First-principles data

[LAK on r²SCAN geometries] Ga-Zn-O in the amorphous phase (Ga:Zn at. ratio 1:5), O atom (bonded to 4 Zn; 3.39 Å from the defect) at interstitial H (charge -1; as a hydroxyl; nearest metals Zn at 2.3 Å, Zn at 2.4 Å, Zn at 2.6 Å, Ga at 2.6 Å and Zn at 2.6 Å) (remark: such values missed their lab check; a learned potential made the glass; metals trap two of the electrons, and in HSE06 such forms are almost never as stable as charge +1; includes a lasting rearrangement of the glass): C_Q(¹⁷O) = 2.00 MHz
[LDA on r²SCAN+rVV10 geometries] Mn in place of Ti paired with a vacancy of O at the 180° domain wall on (100) in tetragonal BaTiO3, with a and b clamped to SrTiO3, charge 0, defect at (0.5, 0.5, 0.5) and (0.5, 0.5, 0) of the non-polar parent's cell, one defect per 65 Å² of wall, wall moving held flat (remark: not checked against measurements; may not be converged with the cell's length): energy barrier for moving the defect-free domain wall over the same wall area = 0.378 eV
[r²SCAN+rVV10//rev-vdW-DF2] reaction Rh(acac)(cod)* → Rh(CH3C(O)CHC(CH2)O)(cod)* + H* on Rh(211) precovered with 11.2 H per nm², 1.78 nm² cell, acac: acetylacetonate, cod: 1,5-cyclooctadiene (remark: the same calculation in rev-vdW-DF2 missed its lab check on clean surfaces' barriers; the clean surface was searched harder than the layer; the slab's lower magnetic state isn't used; it binds differently on the clean surface): transition-state energy relative to that on the clean surface, both referenced to the gas phase = 1.41 eV
[r²SCAN] cubic Sc2O3 [Ia-3], C on O's site (remark: this charge state isn't settled): nearest-neighbour C–O distance, charge state +6 = 1.39 Å, C displacement from the ideal lattice site, charge state +6 = 2.51 Å
[HSE06 on r²SCAN geometries] interstitially incorporated Ir in amorphous Y₂Si₂O₇, charge +2, Fermi level at mid-gap, mean over cells' lowest sites (remark: not checked against measurements; a learned potential made the glass; the glass settled further in some cells): incorporation energy relative to an isolated Ir atom = -3.04 eV
[PBEsol on r²SCAN geometries] Mo3Al [Pm-3n], Be on Al's site (remark: not checked against measurements): solution energy of Be relative to bulk Be and bulk Al = 0.84 eV
[r²SCAN+rVV10] bare Mo(110), band of the symmetric Ru-C stretch of CH2 bonded to C and Ru (one mode per cell) at the reacting site after the step Ru(dmbd)(CO)3 → Ru(dmbd)(CO)2* + CO* (dmbd = 2,3-dimethylbutadiene), 1.1 nm² cell (remark: the product may have lower forms): mean internuclear distance r of the bonds taking part in the stretch = 2.182 Å, longitudinal Cartesian force constant between the bonded atoms = 5.0 eV/Å², proportion of the band due to the named motion = 26 %
[HSE06] interstitial hydrogen near the interface between amorphous Al₂O₃ and the underlying amorphous Si₃N₄, 4.6 Å into the amorphous Al2O3 from interface 1, bonded to 1 O at charge +1, bonded to 1 Al at charge -1 (remark: one site in one model): net spin moment, q = -1 = 0.00 Bohr magnetons, shortest bond length of the H atom, to Al, charge state -1 = 1.574 Å, IAO charge of the H atom, charge state -1 = -0.25 e